First-principles data

We ran r2SCAN+rVV10 on antiparallel bilayer SnSe2 with AbC AcB stacking (compressed along the stacking direction at 8 GPa, stacking written bottom first, anions in caps) (remark: not checked against measurements) and found that its calculated band gap is 0.7 eV. We ran r2SCAN on an O atom (bonded to 1 Ga and 3 Zn at 1.85 to 2.05 Å) in amorphous In-Ga-Zn-O (In:Ga:Zn = 1:1:4) (quenched structure 1, no defects) (remark: such values missed their lab check; a learned potential made the glass) and found that its quadrupole coupling C_Q of ¹⁷O is -2.37 MHz and its field-gradient asymmetry η is 0.21. When the isolated neutral C–Pb diatomic system (lowest-energy electronic solution found, vs. two non-interacting atoms) is calculated with scalar-relativistic CCSD(T) (remark: not checked against measurements; lacks spin-orbit coupling, which matters here), the interaction energy (0.8 Å apart) is 159.1 eV, the interaction energy (0.9 Å apart) is 97.80 eV, the interaction energy (1 Å apart) is 60.86 eV, the interaction energy (1.1 Å apart) is 37.75 eV, the interaction energy (1.2 Å apart) is 22.92 eV and the interaction energy (1.3 Å apart) is 13.29 eV. We ran r2SCAN+rVV10 on gadolinium-doped tetragonal Hf0.5Zr0.5O2 (space group P42/nmc) with Gd on 6.25% of its cation sites and compensating vacancies on 1.56% of its O sites (polar-phase (111) in-plane lattice, ε∥ = -1%, this phase in its lowest-energy epitaxial orientation, single quasirandom Hf15Zr15Gd2O63 supercell) and found that its mean Bader charge of Gd is 2.22 e, its mean Bader charge of Hf is 2.73 e, its mean Bader charge of Zr is 2.70 e and its mean Bader charge of O is -1.36 e. We ran r2SCAN-D4//ωB97X-D3(BJ) on H⁺ fragment ion production via e⁻ + BH2(SiH3) → BH(SiH3) + H⁺ + 2e⁻ in the gas phase (remark: not checked against measurements) and found that its thermochemical threshold energy at 0 K is 17.71 eV. We ran rev-vdW-DF2//r2SCAN+rVV10 on the reaction Mo(cht)(CO)3 → Mo(cht)(CO)2* + CO* (Mo(cht)(CO)3 = tricarbonyl(cycloheptatriene)molybdenum) at a full inhibitor layer of aniline (bound by aniline → C6H6N* + ½ H2; 2.6 per nm²) on clean (110) surface of molybdenum (lateral cell area: 1.54 nm²) (remark: not checked against measurements; a higher saddle may lie on the way; from a constrained structure, not a true saddle) and found that its transition-state energy (relative to the separated reactants) is 1.41 eV and its shift of the transition-state energy by the inhibitor (inhibited less uninhibited surface, each at its best site) is 6.35 eV. We ran ωB97M-V//ωB97X-D3(BJ) on the gas-phase dissociative electron attachment e⁻ + PCl2(OSiMe3) → PCl2 + OSiMe3⁻ (remark: not checked against measurements) and found that its thermochemical threshold energy at 0 K is 1.57 eV. We ran r2SCAN on an O atom (bonded to 2 In and 2 Ga; 3.26 Å from the defect) at interstitial H (charge +1; as a hydroxyl; nearest metals Zn at 2.4 Å, Zn at 2.4 Å, Zn at 2.4 Å, Ga at 2.4 Å and In at 2.7 Å) in amorphous InGaZnO4 of low density (5.53 g/cm³) (remark: not checked against measurements; a learned potential made the glass; without the cell's charged background, about 0.2 eV higher per unit of positive charge; with the core hole its sign may differ) and found that its initial-state O 1s binding-energy shift (relative to its element's mean in the defect-free film) is 0.88 eV and its initial-state O 1s binding-energy shift (relative to the same atom without the defect) is 0.01 eV. When the etch step (*Ge)3GeCl + H(g) → (*Ge)2GeHCl + *Ge• (H• breaking the Ge-Ge back bond) on Ge(111), with one Cl on each top Ge atom (1.25 nm² cell) is calculated with r2SCAN+rVV10 (remark: its electronic state is in doubt), the zero-point correction to the reaction energy (from the separated reactants to the product) is 0.20 eV. We ran RPBE//r2SCAN+rVV10 on the ligand transfer F* + HBr → Br* + HF, which hands Br to the added Al atom (originally bonded to 5 F) on α-AlF3(01-12) carrying one AlF3 adspecies (lateral cell area of 1.92 nm²) (remark: not checked against measurements) and found that its adsorption energy before reaction (negative if bound) is -0.25 eV, its reaction energy (from the separated reactants to the separated products) is 0.34 eV, its reaction energy (from the separated reactants to the adsorbed products, before desorption) is 0.31 eV and its desorption energy of the gaseous product is 0.02 eV. We ran r2SCAN+rVV10 on HfO2 in space group Pca2₁ (No. 29) ((111)-oriented film under +2% epitaxial (biaxial) strain, coherent switching by the shift-across (SA) path through Pbcm) and found that its mean travel of the anions relative to the cations is 0.737 Å and its effective charge of an anion over its travel is -2.05 e. We ran DD-r2SCAN on boron at the silicon position (BSi) in alpha-quartz silicon(IV) oxide (No. 154) (net spin moment: 2 μB for charge +1, 1 μB for charge 0, metastable defect configuration for charge +1) (remark: the same atoms are lower as another defect; such values missed their lab check) and found that its relaxation energy (charge +1, from the geometry of charge 0) is 1.46 eV, its Huang Rhys factor (charge +1, from the geometry of charge 0) is 33, its effective phonon energy (charge +1, along the +1/0 configuration coordinate) is 37 meV, its relaxation energy (charge 0, from the geometry of charge +1) is 2.15 eV, its Huang Rhys factor (charge 0, from the geometry of charge +1) is 54 and its effective phonon energy (charge 0, along the +1/0 configuration coordinate) is 35 meV.